Computed values

r2SCAN+rVV10 predicts that CaTh2Br6 (space group C2/m, no. 12) has a formation energy of -1.66 eV/atom.

PBE gives Mg2PtIn2 (space group Pn-3m, no. 224) a formation energy of -0.27 eV/atom.

r2SCAN predicts that LaPt3Ge2 (space group P6/mmm) has a formation energy of -0.75 eV/atom.

r2SCAN+U predicts that Cs2KCoF6 (space group P-1, no. 2) has a formation energy of -2.74 eV/atom.

Measurements on HfO2 (P21/c) find a formation enthalpy of -1113 kJ/mol (monoclinic, 298 K). PBE gives monoclinic HfO2 a formation energy of -3.46 eV/atom.

r2SCAN gives Na4ReO4N (space group I4, no. 79) a formation energy of -1.64 eV/atom.

As measured, WOF4 (C2/m) has a formation enthalpy of -1414.5 kJ/mol, or -2.4434 eV/atom (298 K). r2SCAN predicts that WOF4 (space group I4, no. 79) has a formation energy of -2.80 eV/atom.

r2SCAN gives K2RuNbO6 (space group Fm-3m, no. 225) a formation energy of -2.09 eV/atom.